formula & symmetry & functional & result & expt. \\
\hline
Fr3ICl2 & #164 & HSE06 hybrid DFT & calculated smallest valence-to-conduction band separation at the same k-point 4.54 eV; calculated band gap in the presence of spin-orbit coupling 4.20 eV; calculated spin-orbit-corrected direct band-gap energy 4.20 eV & - \\
CoInTiTe3 & P21/m & r2SCAN+rVV10 & calculated smallest valence-to-conduction band separation at the same k-point 0.28 eV; calculated band gap in the presence of spin-orbit coupling 0.11 eV & - \\
C9H12N4S & P-1 & HSE06 hybrid DFT & calculated smallest valence-to-conduction band separation at the same k-point 3.21 eV; calculated band gap in the presence of spin-orbit coupling 3.19 eV & - \\
C10H12Br4CuN2 & #15 & r2SCAN+rVV10 & calculated smallest valence-to-conduction band separation at the same k-point 0.84 eV & - \\
TlNp2Br6 & #12 & HSE06 hybrid DFT & calculated smallest valence-to-conduction band separation at the same k-point 1.12 eV & - \\
CsKSnI4 & #107 & HSE06 hybrid DFT & calculated smallest valence-to-conduction band separation at the same k-point 1.22 eV; calculated band gap in the presence of spin-orbit coupling 0.99 eV; calculated spin-orbit-corrected direct band-gap energy 0.99 eV & - \\
RbMgPdF6 & #74 & HSE06 hybrid DFT & calculated smallest valence-to-conduction band separation at the same k-point 2.94 eV & - \\
Tl3NpF8 & #221 & HSE06 hybrid DFT & calculated smallest valence-to-conduction band separation at the same k-point 2.20 eV & - \\
FrLi2P & Pmmn & HSE06 hybrid DFT & calculated smallest valence-to-conduction band separation at the same k-point 1.17 eV; calculated band gap in the presence of spin-orbit coupling 1.17 eV; calculated spin-orbit-corrected direct band-gap energy 1.17 eV & - \\
C8H6CuN8 & #15 & HSE06 hybrid DFT & calculated smallest valence-to-conduction band separation at the same k-point 3.71 eV & - \\
C6H3FeN2O5 & C2/c & r2SCAN+rVV10 & calculated smallest valence-to-conduction band separation at the same k-point 0.46 eV & - \\
Rb2Tl2PoO6 & #12 & HSE06 hybrid DFT & calculated smallest valence-to-conduction band separation at the same k-point 3.00 eV; calculated band gap in the presence of spin-orbit coupling 2.59 eV; calculated spin-orbit-corrected direct band-gap energy 2.95 eV & - \\
CaLaON & #57 & r2SCAN meta-GGA & calculated smallest valence-to-conduction band separation at the same k-point 1.26 eV & - \\
Li3Mn4O8 & C2/m & HSE06 hybrid DFT & calculated smallest valence-to-conduction band separation at the same k-point 2.98 eV & - \\
LaGaO3 & I4/mcm & r2SCAN meta-GGA & calculated smallest valence-to-conduction band separation at the same k-point 4.18 eV & LaGaO3 (orthorhombic perovskite, Pnma): band gap = 4.4 eV \\
LaUMoO6 & #163 & HSE06 hybrid DFT & calculated smallest valence-to-conduction band separation at the same k-point 1.65 eV & - \\